compound & space group & system & functional & remark & result \\
\hline
Co$_{8}$PdRu & No. 10 & -3% (010) biaxial strain & PBEsol & doubtful & strain energy per atom 28.53 meV/atom \\
CoAg & P-6m2 & -1.2% uniaxial strain along [11-20] & SevenNet-0 (machine-learned potential) & - & strain energy per atom 1.044 meV/atom; stress along the uniaxial loading direction (positive for tension) -1.978 GPa \\